* alpha-quartz SiO2 (P3221), vacancy of Si next to interstitial Li, in its lowest form at each charge: DFT-r2SCAN (remark: the supercell may bias an open shell's anisotropy; not checked against measurements) lowest principal value of the defect elastic dipole, q = -2, Fermi energy at the valence-band maximum (expansion positive) -6.8 eV, middle principal elastic dipole moment at charge -2, Fermi level at VBM (sign convention: positive expands the crystal) 3.6 eV, largest eigenvalue of the defect force-dipole tensor at charge -2, with the Fermi level at the valence band edge (positive when the defect expands the lattice) 9.1 eV
* InGaZnO4 (P2/m, monoclinic), Ga vacancy (V_Ga), ordered cation distribution, stable (not metastable) configuration for each charge state: DFT-r2SCAN (remark: a doubtful state; the supercell may bias an open shell's anisotropy; not checked against measurements) lowest principal value of the force dipole tensor at defect charge q = 0 (positive when it dilates the crystal) 0.5 eV, intermediate eigenvalue of the elastic dipole tensor in charge state 0 (positive for lattice expansion) 7.2 eV, elastic dipole tensor, max. principal value (q = 0, > 0 for expansion) 7.5 eV
* ferroelectric orthorhombic HfO2, oxygen divacancy (V_O–V_O), most stable geometry for each charge state: DFT-r2SCAN (remark: not checked against measurements) lowest principal value of the defect elastic dipole, q = -4, Fermi energy at the valence-band maximum (expansion positive) -5.0 eV, middle principal elastic dipole moment at charge -4, Fermi level at VBM (sign convention: positive expands the crystal) 14.6 eV, largest eigenvalue of the defect force-dipole tensor at charge -4, with the Fermi level at the valence band edge (positive when the defect expands the lattice) 16.4 eV
* body-centered cubic W, Cu–vacancy pair (V_W–Cu_W), ground-state configuration along the migration path: RPBE (remark: the same calculation in PBEsol missed its lab check) lowest principal elastic dipole moment (positive sign: defect expands the lattice) -15.9 eV, intermediate eigenvalue of the elastic dipole tensor (positive for lattice expansion) -14.4 eV, maximum eigenvalue of the elastic dipole tensor Pij (positive = expansive) -14.4 eV
* ordered Hf0.5Zr0.5O2 (Pc, monoclinic), interstitial Zn (Zn_i), ordered alloy, lowest-energy configuration along the migration path: DFT-PBEsol (remark: a rival form or path lies close; not checked against measurements) lowest principal value of the force dipole tensor at defect charge q = 0 (positive when it dilates the crystal) 11.1 eV, intermediate eigenvalue of the elastic dipole tensor in charge state 0 (positive for lattice expansion) 15.8 eV, elastic dipole tensor, max. principal value (q = 0, > 0 for expansion) 19.1 eV
* bixbyite In2O3 (Ia-3), Au on In's site, in its lowest form at each charge: DFT-r2SCAN (remark: not checked against measurements) lowest principal value of the force dipole tensor at defect charge q = 0 (positive when it dilates the crystal) -2.4 eV, intermediate eigenvalue of the elastic dipole tensor in charge state 0 (positive for lattice expansion) 4.0 eV, elastic dipole tensor, max. principal value (q = 0, > 0 for expansion) 6.7 eV
* zincblende Si0.5Ge0.5, interstitial Mn (Mn_i), ordered alloy, lowest-energy configuration along the migration path: DFT-r2SCAN (remark: not checked against measurements) lowest principal value of the defect elastic dipole, q = +1, Fermi energy at the valence-band maximum (expansion positive) 3.7 eV, middle principal elastic dipole moment at charge +1, Fermi level at VBM (sign convention: positive expands the crystal) 4.9 eV, largest eigenvalue of the defect force-dipole tensor at charge +1, with the Fermi level at the valence band edge (positive when the defect expands the lattice) 4.9 eV
* anatase TiO2 (I41/amd, tetragonal), interstitial C (C_i), ground-state configuration along the migration path: DFT-PBEsol (remark: not checked against measurements) lowest principal value of the defect elastic dipole, q = +4, Fermi energy at the valence-band maximum (expansion positive) 16.0 eV, middle principal elastic dipole moment at charge +4, Fermi level at VBM (sign convention: positive expands the crystal) 17.3 eV, largest eigenvalue of the defect force-dipole tensor at charge +4, with the Fermi level at the valence band edge (positive when the defect expands the lattice) 18.7 eV
* β-Ga2O3 (C2/m), Rh on Ga's site, in its lowest form at each charge: DFT-HSE06 (remark: the supercell may bias an open shell's anisotropy; not checked against measurements) lowest principal value of the defect elastic dipole, q = +2, Fermi energy at the valence-band maximum (expansion positive) 0.5 eV, middle principal elastic dipole moment at charge +2, Fermi level at VBM (sign convention: positive expands the crystal) 3.1 eV, largest eigenvalue of the defect force-dipole tensor at charge +2, with the Fermi level at the valence band edge (positive when the defect expands the lattice) 3.7 eV
* wurtzite BeO, oxygen divacancy (V_O–V_O), most stable geometry for each charge state: DD-r²SCAN (remark: not checked against measurements) lowest principal value of the force dipole tensor at defect charge q = 0 (positive when it dilates the crystal) -5.6 eV, intermediate eigenvalue of the elastic dipole tensor in charge state 0 (positive for lattice expansion) -4.8 eV, elastic dipole tensor, max. principal value (q = 0, > 0 for expansion) -4.8 eV
* cubic Sc2O3, O vacancy (V_O), most stable geometry for each charge state: DFT-HSE06 (remark: the supercell may bias an open shell's anisotropy; not checked against measurements) lowest principal value of the defect elastic dipole, q = +1, Fermi energy at the valence-band maximum (expansion positive) -0.6 eV, middle principal elastic dipole moment at charge +1, Fermi level at VBM (sign convention: positive expands the crystal) 0.7 eV, largest eigenvalue of the defect force-dipole tensor at charge +1, with the Fermi level at the valence band edge (positive when the defect expands the lattice) 2.1 eV
* rocksalt TiN (Fm-3m, cubic), vacancy–P defect pair (V_N–P_N), ground-state configuration along the migration path: RPBE (remark: a rival form or path lies close; not checked against measurements) lowest principal elastic dipole moment (positive sign: defect expands the lattice) 17.5 eV, intermediate eigenvalue of the elastic dipole tensor (positive for lattice expansion) 19.7 eV, maximum eigenvalue of the elastic dipole tensor Pij (positive = expansive) 21.7 eV
* m-ZrO2, vacancy–F defect pair (V_O–F_O), most stable geometry for each charge state: DFT-r2SCAN (remark: the supercell may bias an open shell's anisotropy; not checked against measurements) lowest principal value of the force dipole tensor at defect charge q = 0 (positive when it dilates the crystal) -2.4 eV, intermediate eigenvalue of the elastic dipole tensor in charge state 0 (positive for lattice expansion) -0.3 eV, elastic dipole tensor, max. principal value (q = 0, > 0 for expansion) 4.7 eV
* cubic AlAs, H–H defect pair (H_i–H_i), most stable geometry for each charge state: DFT-r2SCAN (remark: not checked against measurements) lowest principal value of the force dipole tensor at defect charge q = 0 (positive when it dilates the crystal) 1.7 eV, intermediate eigenvalue of the elastic dipole tensor in charge state 0 (positive for lattice expansion) 2.7 eV, elastic dipole tensor, max. principal value (q = 0, > 0 for expansion) 2.7 eV
* zincblende GaAs, O–B defect pair (O_As–B_Ga), most stable geometry for each charge state: DFT-r2SCAN lowest principal value of the defect elastic dipole, q = -1, Fermi energy at the valence-band maximum (expansion positive) -22.5 eV, middle principal elastic dipole moment at charge -1, Fermi level at VBM (sign convention: positive expands the crystal) -11.2 eV, largest eigenvalue of the defect force-dipole tensor at charge -1, with the Fermi level at the valence band edge (positive when the defect expands the lattice) -1.7 eV
* alpha-Ta, interstitial N (N_i), ground-state configuration along the migration path: RPBE (remark: the same calculation in PBEsol missed its lab check) lowest principal elastic dipole moment (positive sign: defect expands the lattice) 4.8 eV, intermediate eigenvalue of the elastic dipole tensor (positive for lattice expansion) 4.8 eV, maximum eigenvalue of the elastic dipole tensor Pij (positive = expansive) 12.8 eV
* θ-CuAl2 (I4/mcm), Hf on Cu's site: DFT-PBEsol (remark: not checked against measurements) lowest principal elastic dipole moment (positive sign: defect expands the lattice) 11.9 eV, intermediate eigenvalue of the elastic dipole tensor (positive for lattice expansion) 11.9 eV, maximum eigenvalue of the elastic dipole tensor Pij (positive = expansive) 15.4 eV
* 4H-SiC, interstitial Au (Au_i), ground-state configuration along the migration path: DFT-PBEsol (remark: a rival form or path lies close; not checked against measurements) lowest principal value of the defect elastic dipole, q = -1, Fermi energy at the valence-band maximum (expansion positive) 23.1 eV, middle principal elastic dipole moment at charge -1, Fermi level at VBM (sign convention: positive expands the crystal) 23.6 eV, largest eigenvalue of the defect force-dipole tensor at charge -1, with the Fermi level at the valence band edge (positive when the defect expands the lattice) 38.8 eV
* θ-Al2O3 (C2/m), vacancy of O next to a vacancy of O, in its lowest form at each charge: DFT-r2SCAN (remark: not checked against measurements) lowest principal value of the defect elastic dipole, q = +2, Fermi energy at the valence-band maximum (expansion positive) -2.0 eV, middle principal elastic dipole moment at charge +2, Fermi level at VBM (sign convention: positive expands the crystal) 1.4 eV, largest eigenvalue of the defect force-dipole tensor at charge +2, with the Fermi level at the valence band edge (positive when the defect expands the lattice) 7.5 eV
* wurtzite AlN (P63mc), Sr on Al's site, in its lowest form at each charge: DD-r²SCAN (remark: not checked against measurements) lowest principal value of the defect elastic dipole, q = -1, Fermi energy at the valence-band maximum (expansion positive) 14.6 eV, middle principal elastic dipole moment at charge -1, Fermi level at VBM (sign convention: positive expands the crystal) 28.4 eV, largest eigenvalue of the defect force-dipole tensor at charge -1, with the Fermi level at the valence band edge (positive when the defect expands the lattice) 28.4 eV
* wurtzite GaN (P63mc, hexagonal), interstitial Fe (Fe_i), ground-state configuration along the migration path: DD-r²SCAN (remark: the supercell may bias an open shell's anisotropy; not checked against measurements) lowest principal value of the defect elastic dipole, q = +2, Fermi energy at the valence-band maximum (expansion positive) 12.9 eV, middle principal elastic dipole moment at charge +2, Fermi level at VBM (sign convention: positive expands the crystal) 19.6 eV, largest eigenvalue of the defect force-dipole tensor at charge +2, with the Fermi level at the valence band edge (positive when the defect expands the lattice) 19.6 eV
* cubic Y2O3 (Ia-3, cubic), Y vacancy (V_Y), most stable geometry for each charge state: DFT-r2SCAN (remark: the supercell may bias an open shell's anisotropy; not checked against measurements) lowest principal value of the force dipole tensor at defect charge q = 0 (positive when it dilates the crystal) -4.0 eV, intermediate eigenvalue of the elastic dipole tensor in charge state 0 (positive for lattice expansion) 6.9 eV, elastic dipole tensor, max. principal value (q = 0, > 0 for expansion) 9.4 eV
* hcp Ru (P63/mmc), Y on Ru's site: RPBE (remark: the same calculation in PBEsol missed its lab check) lowest principal elastic dipole moment (positive sign: defect expands the lattice) 17.3 eV, intermediate eigenvalue of the elastic dipole tensor (positive for lattice expansion) 17.3 eV, maximum eigenvalue of the elastic dipole tensor Pij (positive = expansive) 23.8 eV
* wurtzite ZnO (P63mc, hexagonal), vacancy–N defect pair (V_O–N_O), most stable geometry for each charge state: DFT-r2SCAN (remark: not checked against measurements) lowest principal value of the defect elastic dipole, q = +1, Fermi energy at the valence-band maximum (expansion positive) 9.7 eV, middle principal elastic dipole moment at charge +1, Fermi level at VBM (sign convention: positive expands the crystal) 11.8 eV, largest eigenvalue of the defect force-dipole tensor at charge +1, with the Fermi level at the valence band edge (positive when the defect expands the lattice) 12.9 eV